Simulation summary

With transition-state theory on HSE06-D3(BJ)//r²SCAN+rVV10, we obtain for the reaction O-H* + RuCpEt(CO)2 → O-Ru(C5H5)(CO)2* + C2H6 (RuCpEt(CO)2 = dicarbonyl(cyclopentadienyl)(ethyl)ruthenium) on model native oxide of W: a-WO<sub>3</sub>, 4.1 OH nm⁻² (supercell area 1.46 nm², p<sub>gas</sub> = 10 Pa) (remark: r2SCAN+rVV10 missed its lab check on sticking probabilities; a lower path may exist; one patch of a glass that a learned potential made) a lg(r<sub>net</sub> / s⁻¹) per site, competing pathways excluded, T = 150 °C of 1.5, a lg(r<sub>net</sub> / s⁻¹) per site, competing pathways excluded, T = 250 °C of 1.0, a lg(r<sub>net</sub> / s⁻¹) per site, competing pathways excluded, T = 350 °C of 0.7 and a lg(r<sub>net</sub> / s⁻¹) per site, competing pathways excluded, T = 450 °C of 0.5.
With r2SCAN, we obtain for a vacancy of In in bixbyite In2O3 (space group Ia-3) (on the In site with 6 O neighbours at a mean 2.19 Å, net spin 1 μB at charge 0 and 0 μB at charge -1) (remark: one charge is never the lowest (negative U); a lower electronic state was found; the host also self-traps holes; from an extrapolated curve; such barriers missed their lab check, and real ones can be far lower) a classical hole-capture energy barrier from the crossing of the configuration-coordinate curves, initial charge -1 of 0.08 eV.